Calculated properties

## gas-phase dissociative ionization e⁻ + SiCpF → SiF⁺ + Cp + 2 e⁻
PBE0-D3(BJ)//ωB97X-D3(BJ) results
remark: not checked against measurements
thermochemical threshold at 0 K: 10.83 eV

## the gas-phase dissociative electron attachment e⁻ + AlCl(OtBu) → Al(OtBu) + Cl⁻
r2SCAN-D4//ωB97X-D3(BJ) results
remark: not checked against measurements
thermochemical threshold at 0 K: -0.28 eV

## the gas-phase dissociative electron attachment e⁻ + Si3Cl8 → SiCl3SiClSiCl3 + Cl⁻, parent molecule: octachlorotrisilane
ωB97M-V//ωB97X-D3(BJ) results
remark: not checked against measurements
thermochemical threshold at 0 K: 0.94 eV

## the gas-phase dissociative ionization e⁻ + MoF5Cl → MoF4Cl + F⁺ + 2 e⁻
CCSD(T)//ωB97X-D3(BJ) results
remark: not checked against measurements; some of this molecule's thresholds have a large triples correction
thermochemical threshold at 0 K: 20.72 eV

## the gas-phase dissociative ionization e⁻ + BH2(OtBu) → BH2⁺ + OtBu + 2 e⁻
PBE0-D3(BJ)//ωB97X-D3(BJ) results
remark: not checked against measurements
thermochemical threshold at 0 K: 14.26 eV

## electron-impact ionization of [NbCl$_{5}$]2(g) with fragmentation (ion: NbCl$_{5}$⁺, neutral: NbCl$_{5}$, outgoing electrons: 2)
B2GP-PLYP-D3(BJ)//ωB97X-D3(BJ) results
remark: not checked against measurements
thermochemical threshold at 0 K: 11.01 eV

## the gas-phase dissociative electron attachment e⁻ + Pd(OAc)2 → Pd(OAc)⁻ (rearranged) + OAc
ωB97M-V//ωB97X-D3(BJ) results
remark: not checked against measurements
thermochemical threshold at 0 K: 2.04 eV

## the gas-phase dissociative electron attachment e⁻ + ScOBr → ScBr⁻ + O
r2SCAN-D4//ωB97X-D3(BJ) results
remark: not checked against measurements
thermochemical threshold at 0 K: 6.22 eV